{"formula": "CaGeO3", "sg": "P-1", "case": "point defect Sb_Ge, Wyckoff position 2i (0.15, 0.91, 0.22), at the chemical potential limit that most favours the defect", "xc": "r²SCAN with HSE06 band edges", "remark": "further charges may be stable", "defect formation enthalpy with the Fermi energy at midgap [eV]": 1.21}
{"formula": "CrVO4-type InPO4", "sg": "Cmcm", "case": "point defect In_i, at the chemical potential limit most favorable to the defect", "xc": "r²SCAN with HSE06 band edges", "remark": "further charges may be stable", "defect formation enthalpy with the Fermi energy at midgap [eV]": 0.58}
{"formula": "CaP2O6", "sg": "Cc", "case": "point defect N_O, lattice site 4a (0.11 0.1 0.54), growth environment most favourable for its incorporation", "xc": "r²SCAN with HSE06 band edges", "defect formation enthalpy with the Fermi energy at midgap [eV]": 1.29}
{"formula": "BiBa2SbO6", "sg": "C2/m", "case": "point defect W_Sb, at the chemical potential limit most favorable to the defect", "xc": "r²SCAN with HSE06 band edges", "remark": "further charges may be stable", "defect formation enthalpy with the Fermi energy at midgap [eV]": 0.38}